Calculated properties

Calculations on C16H18CuO10 (P-1) with r²SCAN+rVV10 yield an elastic constant (C11) of 22.1 GPa, an elastic constant (C12) of 13.1 GPa, an elastic constant (C13) of 10.2 GPa, an elastic constant (C22) of 36.8 GPa, an elastic constant (C23) of 28.8 GPa and an elastic constant (C33) of 43.5 GPa.
With r²SCAN, we obtain for CaLaNi2Al4 (Amm2) an elastic constant (C44) of 28.6 GPa, an elastic constant (C55) of 40.8 GPa and an elastic constant (C66) of 78.3 GPa.
With r²SCAN, we obtain for Sc6NiRh5 (Immm) an elastic constant (C11) of 215 GPa, an elastic constant (C12) of 113 GPa, an elastic constant (C13) of 102 GPa, an elastic constant (C22) of 210 GPa, an elastic constant (C23) of 113 GPa and an elastic constant (C33) of 214 GPa.
With r²SCAN, we obtain for La2GaAl2 (C2/m) an elastic constant (C46) of -3.3 GPa.
Calculations on V5Ga3 (I-4m2) with r²SCAN yield an elastic constant (C11) of 212 GPa, an elastic constant (C12) of 182 GPa, an elastic constant (C13) of 126 GPa, an elastic constant (C33) of 251 GPa, an elastic constant (C44) of 84.2 GPa and an elastic constant (C66) of 167 GPa.
Calculations on Rb2Li2CeO4 (C2/m) with r²SCAN yield an elastic constant (C46) of -2.2 GPa.
Calculations on SmCoC2 (Cc) with r²SCAN yield an elastic constant (C44) of 76.4 GPa, an elastic constant (C55) of 75.1 GPa, an elastic constant (C66) of 107 GPa, an elastic constant (C15) of 2.8 GPa, an elastic constant (C25) of -0.7 GPa and an elastic constant (C35) of 3.9 GPa.
Calculations on Sr2InAlS5 (Cmc2_1) with r²SCAN yield an elastic constant (C11) of 120 GPa, an elastic constant (C12) of 39.5 GPa, an elastic constant (C13) of 27.4 GPa, an elastic constant (C22) of 53.3 GPa, an elastic constant (C23) of 48.7 GPa and an elastic constant (C33) of 64.7 GPa.
With r²SCAN, we obtain for Zr2Pd3Au2 (C2/m) an elastic constant (C46) of 7.6 GPa.
Calculations on Sc2OSe2 (C2/m) with r²SCAN yield an elastic constant (C46) of -1.2 GPa.
With r²SCAN, we obtain for La3Ni2Ge4 (C2/m) an elastic constant (C44) of 46.4 GPa, an elastic constant (C55) of 51.1 GPa, an elastic constant (C66) of 46.9 GPa, an elastic constant (C15) of -9.4 GPa, an elastic constant (C25) of -10.0 GPa and an elastic constant (C35) of -11.9 GPa.
Calculations on SrPt2CuSi2 (P-3m1) with r²SCAN yield an elastic constant (C11) of 210 GPa, an elastic constant (C12) of 130 GPa, an elastic constant (C13) of 57.7 GPa, an elastic constant (C33) of 143 GPa, an elastic constant (C44) of 35.3 GPa and an elastic constant (C14) of 23.1 GPa.
Calculations on Mg8V5O16 (P1) with r²SCAN+U yield an elastic constant (C11) of 297 GPa, an elastic constant (C12) of 104 GPa, an elastic constant (C13) of 103 GPa, an elastic constant (C22) of 287 GPa, an elastic constant (C23) of 104 GPa and an elastic constant (C33) of 293 GPa.
With r²SCAN+rVV10, we obtain for TlHfPS5 (P-1) an elastic constant (C11) of 29.4 GPa, an elastic constant (C12) of 9.9 GPa, an elastic constant (C13) of 9.7 GPa, an elastic constant (C22) of 59.7 GPa, an elastic constant (C23) of 11.5 GPa and an elastic constant (C33) of 44.5 GPa.
With r²SCAN, we obtain for MgNi5 (Cmmm) an elastic constant (C44) of 119 GPa, an elastic constant (C55) of 125 GPa and an elastic constant (C66) of 114 GPa.
With r²SCAN, we obtain for Ca2NiGa2 (C2/m) an elastic constant (C46) of 8.2 GPa.
With r²SCAN, we obtain for ScMgGaAl (Pmmm) an elastic constant (C11) of 154 GPa, an elastic constant (C12) of 48.1 GPa, an elastic constant (C13) of 41.6 GPa, an elastic constant (C22) of 148 GPa, an elastic constant (C23) of 22.7 GPa and an elastic constant (C33) of 150 GPa.
Calculations on SrTi4O8 (P-1) with r²SCAN+U yield an elastic constant (C11) of 268 GPa, an elastic constant (C12) of 46.2 GPa, an elastic constant (C13) of 28.3 GPa, an elastic constant (C22) of 222 GPa, an elastic constant (C23) of 34.8 GPa and an elastic constant (C33) of 111 GPa.
Calculations on C16H17NO2S (P21) with r²SCAN+rVV10 yield an elastic constant (C11) of 14.0 GPa, an elastic constant (C12) of 8.0 GPa, an elastic constant (C13) of 8.7 GPa, an elastic constant (C22) of 14.0 GPa, an elastic constant (C23) of 10.4 GPa and an elastic constant (C33) of 21.1 GPa.
With r²SCAN, we obtain for Ca2PtIn8 (P4/mmm) an elastic constant (C11) of 96.7 GPa, an elastic constant (C12) of 29.8 GPa, an elastic constant (C13) of 37.7 GPa, an elastic constant (C33) of 84.8 GPa, an elastic constant (C44) of 28.1 GPa and an elastic constant (C66) of 23.2 GPa.
With r²SCAN, we obtain for SrMg2Hf2O7 (I4/mmm) an elastic constant (C11) of 359 GPa, an elastic constant (C12) of 111 GPa, an elastic constant (C13) of 80.1 GPa, an elastic constant (C33) of 242 GPa, an elastic constant (C44) of 80.9 GPa and an elastic constant (C66) of 101 GPa.
Calculations on Ca2Mg3Pd2 (C2/m) with r²SCAN yield an elastic constant (C44) of 33.4 GPa, an elastic constant (C55) of 22.4 GPa, an elastic constant (C66) of 27.3 GPa, an elastic constant (C15) of 2.5 GPa, an elastic constant (C25) of 3.4 GPa and an elastic constant (C35) of 5.2 GPa.
Calculations on Y3Pt4Ge6 (P21/m) with r²SCAN yield an elastic constant (C44) of 33.4 GPa, an elastic constant (C55) of 45.3 GPa, an elastic constant (C66) of 48.5 GPa, an elastic constant (C15) of -0.7 GPa, an elastic constant (C25) of 0.2 GPa and an elastic constant (C35) of 0.3 GPa.
Calculations on Y4AgTe2Se (P2/m) with r²SCAN+rVV10 yield an elastic constant (C44) of 48.9 GPa, an elastic constant (C55) of 48.8 GPa, an elastic constant (C66) of 31.0 GPa, an elastic constant (C15) of -18.7 GPa, an elastic constant (C25) of 25.7 GPa and an elastic constant (C35) of -3.4 GPa.
Calculations on CaRh2Ga2 (I4/mmm) with r²SCAN yield an elastic constant (C11) of 164 GPa, an elastic constant (C12) of 71.3 GPa, an elastic constant (C13) of 73.4 GPa, an elastic constant (C33) of 139 GPa, an elastic constant (C44) of 34.4 GPa and an elastic constant (C66) of 62.8 GPa.
Calculations on Fe5Ga2Si (I4/mmm) with r²SCAN yield an elastic constant (C11) of 215 GPa, an elastic constant (C12) of 148 GPa, an elastic constant (C13) of 114 GPa, an elastic constant (C33) of 214 GPa, an elastic constant (C44) of 92.9 GPa and an elastic constant (C66) of 133 GPa.
Calculations on Tl3Al7S12 (P2_1) with r²SCAN yield an elastic constant (C44) of 17.1 GPa, an elastic constant (C55) of 11.7 GPa, an elastic constant (C66) of 17.5 GPa, an elastic constant (C15) of 0.7 GPa, an elastic constant (C25) of -0.8 GPa and an elastic constant (C35) of 3.1 GPa.
With r²SCAN, we obtain for Zn2In2F7 (C2/m) an elastic constant (C11) of 90.1 GPa, an elastic constant (C12) of 59.5 GPa, an elastic constant (C13) of 49.2 GPa, an elastic constant (C22) of 113 GPa, an elastic constant (C23) of 37.9 GPa and an elastic constant (C33) of 99.5 GPa.
With r²SCAN+U, we obtain for CrPO4 (Pnma) an elastic constant (C44) of 71.3 GPa, an elastic constant (C55) of 64.4 GPa and an elastic constant (C66) of 76.4 GPa.
Calculations on Sc2Zn2In (Cmmm) with r²SCAN yield an elastic constant (C11) of 151 GPa, an elastic constant (C12) of 51.4 GPa, an elastic constant (C13) of 59.7 GPa, an elastic constant (C22) of 151 GPa, an elastic constant (C23) of 51.9 GPa and an elastic constant (C33) of 103 GPa.
With r²SCAN+rVV10, we obtain for Ta2MoTe6 (C2/m) an elastic constant (C46) of 11.5 GPa.
Calculations on Ca2ZnPtO6 (P2_1/c) with r²SCAN yield an elastic constant (C44) of 78.1 GPa, an elastic constant (C55) of 57.3 GPa, an elastic constant (C66) of 40.6 GPa, an elastic constant (C15) of 4.3 GPa, an elastic constant (C25) of 1.7 GPa and an elastic constant (C35) of 2.0 GPa.